Calculations on CaRh2SiP (I4mm, no. 107) with r2SCAN meta-GGA yield a spectral position of the reflectivity minimum of 460 nm and a reflectance at the dip of 36 %. With r²SCAN+rVV10, we obtain for SiTeSe (C2/m, no. 12) a spectral position of the reflectivity minimum of 470 nm and a reflectance at the dip of 19 %. With r2SCAN meta-GGA, we obtain for Ca2PtAu (Amm2, no. 38) a spectral position of the reflectivity minimum of 420 nm and a reflectance at the dip of 45 %. Calculations on Y6InAs2Te3 (C2/m, no. 12) with r²SCAN+rVV10 yield a spectral position of the reflectivity minimum of 580 nm and a reflectance at the dip of 28 %. With r2SCAN meta-GGA, we obtain for YCu2Al (P63/mmc) a spectral position of the reflectivity minimum of 420 nm and a reflectance at the dip of 36 %. With r²SCAN+rVV10, we obtain for Sb(SO4)2 (P-3m1) a spectral position of the reflectivity minimum of 470 nm and a reflectance at the dip of 3 %. With r2SCAN meta-GGA, we obtain for LaRhPN (P4/nmm, no. 129) a spectral position of the reflectivity minimum of 570 nm and a reflectance at the dip of 27 %. Calculations on BaSr2CaAg (P4/mmm, no. 123) with r2SCAN meta-GGA yield a spectral position of the reflectivity minimum of 440 nm and a reflectance at the dip of 44 %. With r2SCAN meta-GGA, we obtain for Sr2CaAl (P4/mmm, no. 123) a spectral position of the reflectivity minimum of 430 nm and a reflectance at the dip of 37 %. Calculations on Pt2AgB2 (I4/mmm, no. 139) with r2SCAN meta-GGA yield a spectral position of the reflectivity minimum of 740 nm and a reflectance at the dip of 41 %. Calculations on Sc4AuSiC2 (P-6m2, no. 187) with r2SCAN meta-GGA yield a spectral position of the reflectivity minimum of 510 nm and a reflectance at the dip of 55 %. Calculations on W2RhPt (Pmm2, no. 25) with r2SCAN meta-GGA yield a spectral position of the reflectivity minimum of 500 nm and a reflectance at the dip of 53 %. Calculations on Zr2MoCu (Fm-3m, no. 225) with r2SCAN meta-GGA yield a spectral position of the reflectivity minimum of 450 nm and a reflectance at the dip of 47 %. With r2SCAN meta-GGA, we obtain for Y2Ir2Si (C2/c) a spectral position of the reflectivity minimum of 520 nm and a reflectance at the dip of 40 %. With r2SCAN meta-GGA, we obtain for Ba2MgAg3Zn4 (P-4m2, no. 115) a spectral position of the reflectivity minimum of 440 nm and a reflectance at the dip of 60 %. With r2SCAN meta-GGA, we obtain for HfTiNi4Al2 (P4/mmm) a spectral position of the reflectivity minimum of 710 nm and a reflectance at the dip of 35 %. With r2SCAN meta-GGA, we obtain for Yb3Ge5 (P-62m) a spectral position of the reflectivity minimum of 660 nm and a reflectance at the dip of 48 %. With r2SCAN meta-GGA, we obtain for MgPd2Si2 (Fmmm, no. 69) a spectral position of the reflectivity minimum of 740 nm and a reflectance at the dip of 59 %. Calculations on ordered Hf0.5Ti1.5Mn (P4/mmm, no. 123) with r2SCAN meta-GGA yield a spectral position of the reflectivity minimum of 530 nm and a reflectance at the dip of 42 %. With r²SCAN+rVV10, we obtain for CsUSeS (R3m, no. 160) a spectral position of the reflectivity minimum of 650 nm and a reflectance at the dip of 11 %. Calculations on NbPdPt (Imm2, no. 44) with r2SCAN meta-GGA yield a spectral position of the reflectivity minimum of 480 nm and a reflectance at the dip of 52 %. With r2SCAN meta-GGA, we obtain for TiTaSn4 (I4/mcm) a spectral position of the reflectivity minimum of 410 nm and a reflectance at the dip of 46 %. With r2SCAN meta-GGA, we obtain for MgIrSn (Pnma, no. 62) a spectral position of the reflectivity minimum of 450 nm and a reflectance at the dip of 35 %. Calculations on Ca2Pd3Al (R-3m, no. 166) with r2SCAN meta-GGA yield a spectral position of the reflectivity minimum of 460 nm and a reflectance at the dip of 44 %.